DFT results

r2SCAN ΔSCF on r2SCAN+rVV10 geometries predicts that a surface Mg atom (bonded to 5 O, and to O of the adsorbate; 0.1 Å above the adsorbate-free surface's top heavy atom; one of 4 alike) beside intact adsorbed Ti(OiPr)4 on clean MgO(100) surface (coverage 0.57 per nm²) (remark: its lab check passed, but had no case like this) has a magnesium 2p3/2 core-electron binding energy shift (ΔCEBE) from the same level in the substrate of 0.61 eV, an initial-state term of ΔEB(Mg 2p3/2) relative to the substrate line of 0.52 eV and a ΔBE_final(Mg 2p3/2) vs. substrate peak of 0.09 eV.
LAK on r2SCAN geometries gives an O atom (bonded to 2 In and 1 Ga; 3.64 Å from the defect) at interstitial H (charge -1; as H on metal; nearest metals In at 1.8 Å, Ga at 2.5 Å, Ga at 2.8 Å, Ga at 2.9 Å and Ga at 3.0 Å) in amorphous In-Ga oxide (In:Ga = 2:1) (remark: such values missed their lab check; a learned potential made the glass; usually not the lowest form at this charge; includes a lasting rearrangement of the glass) an electric quadrupole coupling constant C_Q of the O-17 nucleus of 4.80 MHz.
HSE06 gives a Hf atom (bonded to 6 O at 2.03 to 2.36 Å; 3.1 Å from the defect's centre; 0.5 Å into the amorphous HfO2 from the interface) at an O vacancy with added N (charge +4; spin moment 1 μB; 0.3 Å into the amorphous In2O3 from the interface) in a stack of HfO2 on In2O3 (both amorphous) (remark: one small model of the interface; includes a wider rearrangement of the stack; atoms move off their sites) an IAO partial charge on Hf in the ground state of 1.65 e.
LAK on r2SCAN geometries gives an O atom (bonded to 1 In, 1 Ga and 2 Zn at 1.88 to 2.24 Å) in In-Ga-Zn oxide (amorphous, 1:1:4 metal atomic ratio) (defect-free, quenched sample 5) (remark: such values missed their lab check; a learned potential made the glass) an electric quadrupole coupling constant C_Q of the O-17 nucleus of 2.63 MHz.
ωB97M-V/SMD//B3LYP-D4 gives the Ge(OH)3-GeH3 germanium cluster model with its Ge-Ge bond oxidized by H2O2 and F⁻ in aqueous solution (3 further explicit waters, etchant at 1 mol/L, its parts already together, multistep oxidation) (remark: this method missed its lab check; the change with temperature is unreliable; probably too high, as this functional overestimates saddles with a long O-O bond; ωB97M-V's barriers for Ge and SiGe are far above those from measured etch rates) a ΔG‡(80 °C, largest rise from reactants or any earlier minimum) of 131.1 kJ mol⁻¹ and a base-10 logarithm of the per-bond Eyring rate in s⁻¹ at 80 °C and a pre-associated etchant concentration of 1 mol L⁻¹ of -6.5.
rev-vdW-DF2 predicts that the band of the antisymmetric C-H stretch of CH3 bonded to O (2 modes per cell) at the reacting site after the step O-H* + Hf(MeCp)2Me(OMe) → O-Hf(MeCp)Me(OMe)* + MeCpH on α-cristobalite SiO2(101) with a single-silanol density of 4.9 nm⁻² (1.6 nm² cell) (remark: the product may have lower forms) has an average bond length for the stretching mode of 1.104 angstrom.
r2SCAN+rVV10 predicts that diffusion of the Si self-interstitial along the coincidence interface of tetragonal MoSi2(110) with two sheets of graphene (matched at 4:13 surface cells, rotated by 13.9°, graphene strained by 2.1% and 1.8%) (remark: the same calculation in r2SCAN missed its lab check; an idealized interface) has a migration barrier in the easiest direction minus the bulk's, plus the segregation energy of -3.47 eV.
r2SCAN+rVV10//rev-vdW-DF2 gives the reaction SiH2C(CH3)(NCH3)2* → Me-amd* + SiH2* on Ni/Si-terminated NiSi(010) (axes b < a < c) (Me-amd: N,N'-dimethylacetamidinate) (remark: the same calculation in rev-vdW-DF2 missed its lab check) an Ea from the adsorbed reactant of 0.37 eV.
r2SCAN gives the 15 O atoms (those within 4 Å of the defect) at an O vacancy holding one H (charge -1; as H on metal; the missing O was bonded to 3 In and 1 Ga; nearest metals Ga at 1.6 Å, In at 1.8 Å, In at 2.3 Å, In at 2.7 Å and In at 3.4 Å) in In-Ga-Zn oxide (amorphous, 3:1:1 metal atomic ratio) (remark: not checked against measurements; a learned potential made the glass; metals trap two of the electrons, and in HSE06 such forms are almost never as stable as charge +1; without the cell's charged background, about 0.2 eV higher per unit of positive charge) an average O 1s XPS binding-energy shift (initial-state approximation, referenced to the same atoms without the defect) of -0.06 eV.
PBEsol on rescaled r2SCAN geometries gives a free-standing 2.95 nm thick (10-11) film of Re (rhenium) in P6_3/mmc (28 atomic layers, both faces Re-terminated and cut 0.35 Å above the next layer) (remark: not checked against measurements) a per-atom excess energy E_exc vs. bulk (0 K) of 0.229 eV per atom and an effective surface energy γ_eff at 0 K (excess energy per nominal area) of 3.70 J/m2.
r2SCAN with HSE06 band edges predicts that Fe on Sc's site in cubic Sc2O3 in Ia-3 (on the 8a site with 6 O neighbours at a mean 2.12 Å) (remark: a charge may not be stable; this method missed its lab check) has a lowest stable charge state q of -2 e.
r2SCAN gives V_Si near the Si3N4/Si(111) interface (0.7 Å into the Si from interface 1, at a site bonded to 1 N + 3 Si) (remark: one site in one model; a nearby site is lower; a lower state of another sort isn't counted; the defect moves or rebonds away from this site; includes a wider rearrangement of the stack; the same calculation in HSE06 missed its lab check) a disproportionation energy U_eff for 2 D^q → D^(q+1) + D^(q−1), q = +1 of -0.03 eV and a disproportionation energy U_eff for 2 D^q → D^(q+1) + D^(q−1), q = 0 of 0.49 eV.